DFT results

BaCo2F6 in P-31m was studied in PBEsol+DMFT, where its maximum PM-phase persistent d-shell moment equals 2.929 μ_B and its largest instantaneous d-shell magnetic moment equals 2.941 μ_B. The neutral Li_i defect in monazite-type CaO4Se (24-atom cell) was studied in B3LYP, where its computed HOMO-LUMO gap equals 2.627 eV, its net μ_spin per cell equals 1 μ_B and its maximum site-projected spin moment equals 0.313 μ_B.